Computed values

CoK3O4 [I-42m] by r²SCAN+U → volumetric mass density 2.77 g/cm^3, energy relative to competing phases 102 meV/atom
Dy5Pd2Tl [I4/mcm] by r²SCAN (remark: 4f moments left out; the magnetic order is undecided) → largest atom-resolved magnetic moment 0.05 Bohr magnetons, μ_0M 0.04 T, absolute DOS spin polarization at E_F 2 %
HfNBr [Pmmn] by DD-r²SCANH with spin-orbit coupling → excess of the smallest direct bandgap over the fundamental bandgap at the DD-r2SCANH level 0.00 eV
Na3VO4 [Pnma], compare: structure by RPBE → volume calculated with the RPBE functional 16.73 Å^3/atom, ΔE_f (RPBE) -2.084 eV per atom; vs experiment: Na3VO4 (cubic): formation enthalpy = -1841.4 kJ/mol, or -2.3856 eV/atom (298 K)
Ga3InSb4 with −2% applied strain by golden rule with model ε(q) on k·p from HSE with spin-orbit coupling, exact exchange interpolated by composition → log10 of the direct electron Auger coefficient C_n -29.54 cm⁶/s, base-10 logarithm of the direct hole Auger coefficient -27.40 cm⁶/s
double perovskite CdBa2TeO6, (110) slab, against: water by r²SCAN+rVV10 → IP from the functional used for the slab 6.40 eV, EA (slab functional) 4.46 eV
GeS [P4/nmm] by r²SCAN+D4 → net magnetization 0.00 μB/atom
double perovskite TaScBa2O6 [Fm-3m], (210) slab by r²SCAN → surface energy γ 1.39 J m⁻²
Ta5Ga3 [P63/mcm], (11-22) surface by r²SCAN → E_vac − E_F 4.37 eV
NaBaH3 [Pnma] by r²SCAN → E_f -0.47 eV per atom
BeSrO2 [I-42d], (110) slab by r²SCAN → surface energy γ 0.40 J m⁻²
alpha-ZnSO4 by r²SCAN+rVV10 → net magnetization 0.00 μB/atom